Calculated properties

Task: estimate the r²SCAN result for W2Pd9Cu in P4/mmm.
Answer: sizes of spin moments (with spin-orbit coupling, W) 0.00 μB

Task: estimate the r²SCAN result for Ba3ScIr2O9 in P-3m1.
Answer: sizes of spin moments (with spin-orbit coupling, Ir) 0.55 μB and net spin moment (with spin-orbit coupling) 2.57 μB per formula unit

Q: What does r²SCAN give for tetragonal HfTaFe$_{2}$ in No. 123?
A: The sizes of spin moments (with spin-orbit coupling, Fe) is 1.39 μB.

Q: What does r²SCAN+U give for K2BaNpF8 in I-4m2?
A: The sizes of spin moments (with spin-orbit coupling, Np) is 2.54 μB and the net spin moment (with spin-orbit coupling) is 2.88 μB per formula unit.